Computed values

orthorhombic BSe [Fmm2] by HSE06+D3(BJ) -> computed band gap 2.7 eV
tetragonal BaCa$_2$PSb [P4mm] by hybrid DFT (HSE06) -> computed band gap 2.2 eV
monoclinic BaSrAg$_2$S$_2$Se [Cm], at 1 GPa by HSE12 -> computed band gap 2.2 eV
B4 MgSe, +2% (0001) biaxial strain by evGW0@PBEsol -> computed band gap 4.1 eV; vs measured: unstrained MgSe (zinc blende, F-43m): band gap = 4.05 eV (300 K)
SnHgS2 [C2] by hybrid DFT (HSE06) -> computed band gap 0.6 eV
tetragonal Y$_2$NiCuC [P4/mmm] by hybrid DFT (HSE06) -> computed band gap 0.0 eV
VWPt6 [P-6m2, No. 187] by DFT (r2SCAN) -> computed band gap 0.0 eV
rhombohedral Al$_2$B$_2$P$_3$Sb [R3m] by DFT (LDA) -> computed band gap 0.6 eV